DFT results

Calculations on Zr₅AgIn₃ (P6₃/mcm, no. 193) with r2SCAN+SOC yield a density of states within about 0.4 eV of the Fermi level of 0.844 states/eV per atom. With r2SCAN+D3(BJ), we obtain for a sheet of SrBiSe2F (P4/nmm) (1 layer) an ionization potential of 5.32 eV. With DD-RSH-CAM, we obtain for pyrochlore-type indium pyrosilicate a theoretical widest gap near the Fermi level of 5.224 eV and a theoretical gap between filled and empty levels of 5.224 eV. With r2SCAN, we obtain for a neutral tantalum monovacancy in Ta₂NbB₆ (P3̄1m, no. 162) (27-atom cell) a mean outward shift of the defect site's first shell of neighbours of -0.050 Å and a largest shift of a host atom of 0.064 Å. Calculations on a sheet of ZrSe2 (R-3m) (1 layer) with r2SCAN+D3(BJ)-ATM yield a cleavage energy of 0.25 J/m². With HISS, we obtain for a neutral cobalt monovacancy (site 2 of 3) in Co₆NiSi₇ (C2/m, no. 12) (28-atom cell) a density of states within about 0.4 eV of the Fermi level of 0.151 states/eV per atom, a spin polarisation near the Fermi level of -4.79 %, a net spin moment of the cell of 8.804 μB and a largest spin moment on one atom of 1.238 μB. With vdW-DF2, we obtain for GdScO3 (Pnma) a largest spin moment on one atom of 6.758 μB. With r2SCAN+SOC, we obtain for a neutral Au vacancy (next to 12 Au) in CaAu7 (Fm-3m) (32-atom cell, Au-rich) a defect formation energy of 0.62 eV. Calculations on Fe substituting for Co (site 6 of 6) in Ru3IrCo3 (P3m1) (5.56% Fe) with r2SCAN yield a lattice constant a of 2.660 Å, a lattice constant c of 28.94 Å, a mean distance from the doped site to its 12 nearest neighbours of 2.603 Å and a change in volume per atom of 0.286 %. With PET-OMat-S (machine-learned potential), we obtain for a (101̄0) slab of MgSc₂B₆ (P6/mmm, no. 191) (9.3 Å film) a surface energy of 2.79 J/m². Calculations on HfTi2N2 (Immm) with PBEsol yield an elastic Debye temperature of 593.6 K. With PBEsol, we obtain for VIrGa (P6̄2m, no. 189) a volume of 13.8 Å³ per atom. With rVV10, we obtain for a nanosheet of Li₂PtBr₆ (P3̄1m, no. 162) (1 layer) an ionization potential of 7.18 eV. With LDA, we obtain for a (110) film of RuPtP (about 8 Å thick, with Au for the outermost Pt) a density of states within about 0.2 eV of the Fermi level of 0.574 states/eV per atom. With PBEsol, we obtain for Nb₁₀MoWSn₄ (I4̄2m, no. 121) an energy of formation of -0.19 eV per atom. Calculations on a neutral selenium-on-silicon antisite in Ba₂SiSe₅ (Cm, no. 8) (32-atom cell, from the pure elements) with PBEsol (remark: doubtful: the cell, or its vacuum, may be too small for this result) yield a defect formation energy of 2.17 eV.